HSE06 on r2SCAN geometries predicts that an O atom (bonded to 1 In and 3 Zn; to 1 In and 2 Zn without the defect; 3.10 Å from the defect) at an O vacancy (charge +2; the missing O was bonded to 1 In and 2 Ga; nearest metals In at 2.1 Å, Ga at 2.6 Å, Ga at 2.7 Å, Ga at 2.8 Å and Zn at 3.0 Å) in InGaZnO4 in the amorphous phase (remark: such values missed their lab check; a learned potential made the glass; includes a lasting rearrangement of the glass) has a ¹⁷O quadrupole coupling constant (C_Q) of -4.06 MHz.